Computed values

## R-3c Ga2O3(01-12) on P63/mmc Ru(10-11)
r2SCAN+rVV10 results
remark: this method missed its lab check
normal component of the film's electronic dielectric tensor: 4.03

## KTa₀.₇₅Nb₀.₂₅O₃/Ba₀.₅Sr₀.₅GeO₃ heterojunction (substrate: SrTiO₃(001))
a dielectric-dependent hybrid + SOC results
remark: this method failed a lab check: barrier for electrons
Ec(second layer) - Ec(first layer): -1.585 eV

## HfSiO₄ with a Ga₃Ta overlayer
r²SCAN results
remark: a learned potential made the glass
Φm of the separated electrode: 4.353 eV
work of adhesion Wad for rigid separation: 0.367 J m-2

## HfSiO₄ on a GaN substrate
r2SCAN with hybrid band edges results
remark: a learned potential made the glass; this method failed a lab check: barrier for electrons
conduction-band offset ΔEc (barrier for electrons): 2.919 eV

## GaSb/Al₀.₆₂₅Ga₀.₃₇₅As₀.₁₈₇₅Sb₀.₈₁₂₅ heterojunction (substrate: GaSb(001))
HSE06 + SOC results
Ec(second layer) - Ec(first layer): 0.368 eV
Ev(first layer) - Ev(second layer): 0.351 eV
calculated band gap Eg of the first layer: 0.589 eV
calculated band gap Eg of the second layer: 1.308 eV

## film of AlSb(110) (F4̄3m) on GaP(110) (F4̄3m)
r2SCAN+rVV10 with HSE06 band edges results
Ev(film) - Ev(substrate): 0.47 eV
Ec(film) - Ec(substrate): -0.19 eV

## CdI₂/Cu₂WS₄ bilayer
r2SCAN+rVV10 with HSE06 band edges results
Ec(top layer) - Ec(bottom layer): 0.325 eV

## Pbcn Mo2C(010) on P21 Te2O5(001)
r2SCAN+rVV10 with HSE06 band edges results
remark: this method failed a lab check: a barrier's change between two metals on one substrate
n-SBH: 0.72 eV
p-SBH: 2.62 eV